r2SCAN, initial state alone run on rhombohedral HfNbC2 (R-3m), element: C finished: average C 1s binding energy in the initial-state approximation = 283.55 eV, initial-state ΔEB of C 1s (max − min over sites) = 0.00 eV